Simulation summary

| Crystal | Symmetry | System | Functional | Remark | Result | lab value |
|---|---|---|---|---|---|---|
| AlPt2MgCa | I-4m2 | - | rev-vdW-DF2 | - | D(E) averaged from about 0.2 eV below to about 0.2 eV above EF 0.391 states/eV per atom | - |
| ordered Cd0.6Mg0.4Se | R3m | +1.2% shear strain between [1-100] and [11-20] | LDA | - | computed VBM–CBM gap 0.8 eV | - |
| ZnAgAu2 | P4/mmm | at 6 GPa | HISS | - | lowest Γ-point phonon frequency excluding acoustic modes (imaginary reported as negative) 75.80 cm^-1 | - |
| RhSrSb | P6_3/mmc | - | PET-OMAD-S (machine-learned potential) | - | elastic modulus C44 24.17 GPa; Poisson's ratio (Hill) 0.354; longitudinal sound speed in the polycrystalline material 3.732 km/s; aggregate shear-wave velocity VS 1.772 km/s; elastic-constant Debye temperature TD 200.6 K | - |
| MgSnSe2 | P6_3mc | - | LDA | - | heat of formation -0.7 eV atom⁻¹ | - |
| SrCa2Cu | P4mm | - | LDA | - | heat of formation 0.0 eV atom⁻¹ | - |
| SrMgS2O8 | P-3m1 | - | MACE-MPA-0 (machine-learned potential) | - | bulk modulus B0 52 GPa | - |
| AuHfTi | P-3m1 | - | PET-OMAD-S (machine-learned potential) | without LO-TO splitting | highest optical phonon frequency at Γ 247 cm^-1 | - |
| SnSrNaK | F-43m | - | GGA-PBEsol | - | bulk modulus B0 20 GPa | - |
| B20 NiSi | P213 | -3% biaxial strain in the (001) plane | PBEsol+DMFT | - | long-time d-shell moment in the paramagnet (maximum over sites) 0.031 Bohr magnetons; largest instantaneous d-electron local moment 0.961 Bohr magnetons; effective mass enhancement 1.108 | - |
| TiTaN | P-3m1 | - | PET-MAD-S 1.6 (machine-learned potential) | - | elastic modulus C44 95.37 GPa; Poisson's ratio (Hill) 0.274; longitudinal sound speed in the polycrystalline material 5.652 km/s; aggregate shear-wave velocity VS 3.153 km/s; elastic-constant Debye temperature TD 446.0 K | - |
| B2NP | P-4m2 | at 8 GPa | HSE | - | lattice parameter along the a axis 2.853 Å; lattice parameter c 4.088 Å; ρ 3.324 g/cm3; average nearest-neighbor distance 1.708 Å; distance from phosphorus to the closest atom in its first coordination shell 1.867 Å; d_max from P to its first coordination shell 1.867 Å | - |
| Ga2NiRh3 | P-3m1 | - | rVV10 | - | D(E) averaged from about 0.2 eV below to about 0.2 eV above EF 0.831 states/eV per atom; electron spin polarization in an energy window around EF -41.20 %; maximum site-projected spin moment 0.668 Bohr magnetons | - |
| OsNO2F6 | Cmmm | at 6 GPa | CHGNet 0.3.0+D3(BJ) (machine-learned potential) | - | lowest Γ-point phonon frequency excluding acoustic modes (imaginary reported as negative) -71.82 cm^-1 | - |
| TaGaSr2O6 | C2/m | - | HSE | - | computed minimum direct band gap 5.736 eV | - |
| Al3PtWTi | Amm2 | -2% uniaxial strain along [010] | r²SCAN | - | lattice parameter along the a axis 4.223 Å; lattice parameter b 3.566 Å; lattice parameter c 11.93 Å; ρ 9.386 g/cm3; average nearest-neighbor distance 2.620 Å; distance from tungsten to the closest atom in its first coordination shell 2.606 Å | - |
| CuCaTeF | P4/nmm | +1.5% biaxial strain in the (001) plane, other dimensions held | vdW-DF3-opt2 | - | computed minimum direct band gap 1.583 eV | - |
| AgInSrSe3 | Cmcm | on the lattice of SrYAgSe3 | r²SCAN | - | lowest Γ-point phonon frequency excluding acoustic modes (imaginary reported as negative) -30.67 cm^-1 | - |
| Ti6CSb2 | P-62m | - | r2SCAN+SOC | - | V/N 16 Å^3/atom | - |
| Zn4Al3GaP4O4 | P1 | - | r²SCAN | - | V/N 16 Å^3/atom | - |
| IrCuLaP2 | I-4m2 | - | HSE | - | V/N 17 Å^3/atom | - |
| ordered In0.6Al0.4As0.2Sb0.8 | R3m | at 1.5 GPa | GGA-PBEsol | - | V/N 30 Å^3/atom | - |
| MgTe | R3m | - | r²SCAN | - | static εr 7 | MgTe (β, wurtzite, P63mc): static permittivity = 6.1 |
| SnIrTe4 | C2/m | +1.5% uniaxial strain along [001] | r²SCAN | - | D(E) averaged from about 0.2 eV below to about 0.2 eV above EF 0.438 states/eV per atom; energy difference ΔE with respect to the unstrained lattice 1.771 meV per atom; axial stress under uniaxial loading (tensile positive) 1.340 GPa | - |